{"formula": "H-terminated Si(100)-(2×1) (initially one H per dimer atom) with 1.7 H atoms per nm² replaced by F", "case": "recoil ejection of SiF from the surface, kick along the outward normal to the group SiF as a whole, which has 3 Si-Si bonds to the surface and whose Si lies 1.51 Å below the highest atom, 1.18 nm² cell at 0 K", "xc": "r2SCAN molecular dynamics", "remark": "this method missed its lab check on differences between elements' cohesive energies; the threshold for a recoil of one of its atoms alone could be quite different", "threshold recoil energy [eV]": 8.46, "ratio of the threshold recoil energy to the frozen-atom removal energy": 1.32}